bare cubic TaN(100), distorted, Cl atom (in Cl2Ga; bonded to Ga, and to Ta of the surface; one of 2 alike) of reacted GaCl3 (split into Cl2Ga (on Ta) and Cl (on Ta)), coverage 0.65 per nm² by r2SCAN ΔSCF on r2SCAN+rVV10 geometries (remark: its lab check passed, but had no case like this; the thin slab distorts; the surface is metastable, as it has a lower form; the slab is probably too thin, so it may be 0.4 eV off; other products may be lower) -> BE(Cl 2p3/2) relative to the Fermi edge with single-line experimental calibration 199.01 eV
AlTi2N (No. 194), C hopping between interstitial positions, kick-out ground state C_N, highest-energy saddle point of three-dimensional diffusion, 1 N nearest neighbours by DFT-r2SCAN -> d_min(C-N) 1.39 Å, C offset from the nearest ideal N position 1.10 Å, site-to-site distance d for the C jump 2.07 Å
non-crystalline SiOₓ of composition x = 1.75 (Si40O70 cell), one N2 molecule, at one cell's bottleneck, in a ring of 7 Si and 6 O atoms, centred 2.13 Å from the nearest atom of the undisturbed glass, closest contact N to O 2.56 Å by PBE0-D3(BJ) on r2SCAN+rVV10 geometries (remark: not checked against measurements; the glass is a bond-switching model) -> percolation barrier for permeation through the glass, measured from the free gas 1.19 eV, diffusion activation energy ED (maximum along the most favourable pathway through the glass, measured from the most stable site) 1.49 eV
a-InGaZnO (In:Ga:Zn = 1:1:4), In atom (bonded to 5 O; 3.75 Å from the defect) at an O vacancy with one H 4.2 Å away (charge -1; as H on metal; the missing O was bonded to 4 Zn; the metals nearest to the vacant site are Zn at 1.5 Å, Zn at 1.7 Å, In at 2.1 Å, Zn at 2.7 Å and Zn at 3.3 Å) by LAK on r2SCAN geometries (remark: such values missed their lab check, which had only other elements; a learned potential made the glass; it may ionize in a larger cell; metals trap two of the electrons, and in HSE06 such forms are almost never as stable as charge +1) -> quadrupole coupling constant C_Q of ¹¹⁵In 199 MHz
monoclinic hafnium(IV) oxide, Fe_i defect, defect conc. 1E20/cm3, q = +2, 2 unpaired e⁻, directional avg., excl. free-carrier scattering by PBEsol (partly with r2SCAN force constants) + T-matrix and Boltzmann transport (remark: the same calculation in r2SCAN missed its lab check on dopants that give free carriers; the defect's scattering is probably a little low; leaves out scattering by the defect's spin or reorientation; the host's anharmonic force constants fit less well than usual; sensitive to a small gap between the defect's levels) -> lattice thermal conductivity κL at 200 K 16.2 W/(m K), lattice thermal conductivity κL at 400 K 8.31 W/(m K), lattice thermal conductivity κL at 600 K 5.80 W/(m K)
titanium diboride (TiB2) (No. 191), C_i defect, alternative low-energy configuration, C coordinated to 2 B and 3 Ti, 1.61 Å from the closest B site of the defect-free lattice by DFT-r2SCAN -> C vibrational energy ħω (lowest of three modes, frozen host lattice) 80 meV, energy quantum of the second-highest of the three localised carbon vibrations with the host held fixed 80 meV, ħω_max of the three C modes (fixed host) 109 meV
cubic boron monoarsenide (No. 216), Ni_B defect, overall spin moment 2 μB when the defect charge is -1, 1 μB when it is -2 by DD-r2SCAN (remark: such barriers missed their lab check, and real ones can be far lower) -> ΔEb for e⁻ capture (Marcus), initial charge state -1 0.01 eV
alpha-aluminum(III) oxide, C_O-Ge_Al complex, charge +1, C1 symmetry, local vibrational mode: the only one by PBEsol at r2SCAN's lattice (remark: its lab check passed, but had no case like this; may lie within the host's longitudinal optical band) -> vibrational frequency in the harmonic approximation 906 1/cm